C4H3RuO4P (space group No. 9) was studied in HSE06+D3, where its computed direct band gap equals 4.366 eV. Within B3LYP, ytterbium oxychloride (space group No. 166) (remark: 4f levels left out) is found to have a computed direct band gap of 6.950 eV.